{"formula": "monoclinic BaLaF5", "sg": "C2/c, no. 15", "xc": "HSE", "calculated least direct gap [eV]": 9.36}
{"formula": "monoclinic La2Y2N2S3", "sg": "C2/m, no. 12", "case": "non-spin-polarized", "xc": "GGA-PBE", "calculated least direct gap [eV]": 1.54}
{"formula": "BaBe2GaP3", "sg": "P42/mmc", "xc": "HSE", "calculated least direct gap [eV]": 0.49}
{"formula": "tetragonal Rb2WCl6", "sg": "I4/mmm, no. 139", "xc": "HSEsol", "calculated least direct gap [eV]": 1.22, "density [g/cm³]": 3.77, "energy above competing phases [meV/atom]": -61}
{"formula": "trigonal MoSeS", "sg": "P-3m1, no. 164", "xc": "r²SCAN+D4", "calculated least direct gap [eV]": 1.64}
{"formula": "orthorhombic BeHF", "sg": "Cmcm, no. 63", "xc": "HSE", "calculated least direct gap [eV]": 8.02}
{"formula": "tetragonal Cu2CdTiTe4", "sg": "P-42m, no. 111", "xc": "HSE", "calculated least direct gap [eV]": 2.05}
{"formula": "tetragonal RbMgAs", "sg": "P4/nmm, no. 129", "xc": "HSEsol", "calculated least direct gap [eV]": 1.88, "density [g/cm³]": 3.66, "energy above competing phases [meV/atom]": -118}